Calculated properties

Q: What does LDA give for TiMnFe2Ir2Al2 (space group P-4m2)?
A: The density of states within about 0.4 eV of the Fermi level is 0.526 states/eV per atom, the spin polarisation near the Fermi level is 69.61 % and the largest spin moment on one atom is 2.607 μB.

Task: estimate the r2SCAN+SOC result for La2Ru2GeSi (space group P4mm).
Answer: density of states within about 0.4 eV of the Fermi level 0.663 states/eV per atom

Q: What does rMS-RPBEl give for MgLa2FeSe3S3 (space group R3)?
A: The density of states within about 0.4 eV of the Fermi level is 0.479 states/eV per atom, the spin polarisation near the Fermi level is -66.13 % and the largest spin moment on one atom is 1.445 μB.

Task: estimate the r2SCAN+SOC result for cadmium at the silver position (site 3 of 3) in AgCu (space group R-3m) (6.67% Cd).
Answer: density of states within about 0.4 eV of the Fermi level 0.267 states/eV per atom

Task: estimate the r2SCAN+SOC result for neutral tantalum on the copper site in Ta3Cu (space group Pm-3n) (32-atom cell).
Answer: density of states within about 0.4 eV of the Fermi level 0.957 states/eV per atom

Task: estimate the BEEF-vdW result for Lu substituting for Hf in HfTaSe2Te2 (space group P2/m) (1 in 4).
Answer: density of states within about 0.4 eV of the Fermi level 0.411 states/eV per atom

Task: estimate the HSE06 result for a neutral Sr vacancy in Sr2CaZn3Sn4 (space group P-4m2) (30-atom cell).
Answer: density of states within about 0.4 eV of the Fermi level 0.288 states/eV per atom

Q: What does LAK give for a neutral Ba-on-Mg antisite in Ba2Mg3Al (space group R-3m) (24-atom cell)?
A: The density of states within about 0.4 eV of the Fermi level is 0.715 states/eV per atom.

Task: estimate the PBEsol result for CoPdAs6 (space group C2/m) (remark: doubtful).
Answer: density of states within about 0.4 eV of the Fermi level 0.384 states/eV per atom

Q: What does HSE12 give for NiAl7 (space group Fm-3m) (remark: doubtful)?
A: The density of states within about 0.4 eV of the Fermi level is 0.360 states/eV per atom.

Task: estimate the SCAN+rVV10 result for Ca5Au4In (space group P4/mmm).
Answer: density of states within about 0.4 eV of the Fermi level 0.530 states/eV per atom

Q: What does HSE12s give for Pt substituting for Rh in ScRhSi3 (space group Cmmm) (25% Pt)?
A: The density of states within about 0.4 eV of the Fermi level is 0.289 states/eV per atom.

Task: estimate the BEEF-vdW result for antimony at the zirconium position in ZrTiSe4 (space group P2/m) (1 in 4).
Answer: density of states within about 0.4 eV of the Fermi level 0.291 states/eV per atom

Q: What does r2SCAN-L give for PdRuF6 (space group R-3)?
A: The density of states within about 0.4 eV of the Fermi level is 0.439 states/eV per atom and the largest spin moment on one atom is 1.343 μB.

Task: estimate the LDA result for a neutral aluminum monovacancy (site 4 of 4) in CaMg3Al8 (space group P3m1) (36-atom cell).
Answer: density of states within about 0.4 eV of the Fermi level 0.436 states/eV per atom

Q: What does r2SCAN+D3(BJ) give for tin at the gallium position in MAX-phase Ti2GaC (1 in 8)?
A: The density of states within about 0.4 eV of the Fermi level is 0.334 states/eV per atom.